First-principles data

Within DFT (r2SCAN), the (101̄1) surface of Y₆AsO₁₂ in R3̄, No. 148 (outermost layer O, subsurface As and, on the other side, outermost layer O, subsurface Y) is found to have a mean surface energy of 1.17 J/m² and a mean tensile surface stress averaged over directions of -0.5 N/m.
The (0001) surface of μ-Nb₆Co₇ in R3̄m, No. 166 (outermost layer Nb, subsurface Co) was studied in DFT (r2SCAN), where its work function equals 4.4 eV.
Within r2SCAN+rVV10, TaTeSe in P3m1, No. 156 is found to have a layer thickness between outermost nuclei of 3.42 Å, a layer strain when freed of 0.2 %, a layer spacing in the crystal of 6.61 Å and a shortest contact between layers of 3.80 Å.
Within r2SCAN with HSE06 band edges, Sm on Mo's site in Al2MoO6 in P42/mnm (remark: further charges may be stable) is found to have a unpaired electrons outside 4f shells (charge -2) of 1 and a unpaired electrons outside 4f shells (charge -3) of 0.00.